Calculated properties

- InNi2SbO6 (space group R3, no. 146): r2SCAN+U heat of formation -1.6 eV per atom
- FeAgSe2 (space group Pmc21, no. 26): r2SCAN+rVV10 heat of formation -0.3 eV per atom